Simulation summary

RPBE ΔSCF on r²SCAN+rVV10 geometries predicts that a C atom (bonded to 3 H and N; the lower in binding energy of 2 such) of gaseous N,N'-dimethylacetamidine (HMe-amd) (isolated molecule) has a core-level C 1s binding energy (from the vacuum level, calibrated to one measured line) of 290.78 eV and a core-level C 1s binding-energy shift (relative to C bonded to 4 H in gaseous CH4) of -0.06 eV.
PBEsol ΔSCF on r²SCAN+rVV10 geometries gives a C atom (bonded to 3 H and C; one of 3 alike) of intact adsorbed tBuCOOH on monoclinic HfO₂(1̄11) hydroxylated to 2.3 bridged and 2.3 terminal OH groups/nm² (coverage 0.76 per nm²) (remark: its lab check passed, but had no case like this; at best metastable, as a reacted form is lower) a core-level C 1s binding energy (from the vacuum level of the adsorbate-free surface, calibrated to one measured line) of 289.88 eV.
PBEsol ΔSCF on r²SCAN+rVV10 geometries gives a C atom (in C4H10Al; bonded to 2 H, C and Al; one of 2 alike) of the adsorbed product of the step Si-H* + AlEt3 → Si-AlEt2* + C2H6 on H–Si(100)(2×1) with one Si–H bond per dimer atom (coverage 0.85 per nm²) (remark: its lab check passed, but had no case like this; the product may have lower forms) a core-level C 1s binding energy (from the vacuum level of the adsorbate-free surface, calibrated to one measured line) of 288.41 eV.
r²SCAN ΔSCF on r²SCAN+rVV10 geometries predicts that a C atom (in C4H12NSi; bonded to 3 H and Si; C-Si 1.86 Å) of the adsorbed product of the step SiMe2(NMe2)2 → SiMe2(NMe2)* + NMe2* on bare (0001) surface of α-Al₂O₃ (coverage 0.73 per nm²) (remark: its lab check passed, but had no case like this; the product may have lower forms) has a core-level C 1s binding energy (from the vacuum level of the adsorbate-free surface, calibrated to one measured line) of 289.06 eV.
PBEsol ΔSCF on r²SCAN+rVV10 geometries gives a C atom (in C4H12NO3Si; bonded to 3 H and Si; one of 2 alike) of the adsorbed product of the step O-SiMe2(NMe2)* + O3 → O-SiMe2(NMeCH2-OOOH)* (earlier: SiMe2(NMe2)2 binds at O-H and loses NMe2 as HNMe2) on α-cristobalite SiO₂(101) surface with 4.9 single silanol groups per nm² (coverage 0.61 per nm²) (remark: its lab check passed, but had no case like this; the product may have lower forms) a core-level C 1s binding energy (from the vacuum level of the adsorbate-free surface, calibrated to one measured line) of 289.82 eV.
HSE06 ΔSCF on r²SCAN+rVV10 geometries predicts that a C atom (in C2H7Si; bonded to 3 H and Si; one of 2 alike) of reacted SiHMe3 (split into C2H7Si (on Al and N) and CH3 (on Al)) on bare (101̄0) face of AlN (coverage 1.08 per nm²) (remark: its lab check passed, but had no case like this; other products may be lower) has a core-level C 1s binding energy (from the vacuum level of the adsorbate-free surface, calibrated to one measured line) of 289.18 eV.
PBEsol ΔSCF on r²SCAN+rVV10 geometries gives a C atom (bonded to 3 H and O) of intact adsorbed MeOH on bare amorphous InGaZnO4 (coverage 0.86 per nm²) (remark: its lab check passed, but had no case like this; one small patch, and a learned potential made the glass) a core-level C 1s binding energy (from the vacuum level of the adsorbate-free surface, calibrated to one measured line) of 292.54 eV.
r²SCAN ΔSCF on r²SCAN+rVV10 geometries predicts that a C atom (in C2CoNO3; bonded to O and Co, and to Rh of the surface; one of 2 alike) of reacted Co(CO)3(NO) (split into C2CoNO3 (on Rh) and CO (on Rh)) on bare (111)-oriented rhodium surface (coverage 1.01 per nm²) (remark: its lab check passed, but had no case like this; other products may be lower) has a core-level C 1s binding energy (from the Fermi level, calibrated to one measured line) of 285.57 eV.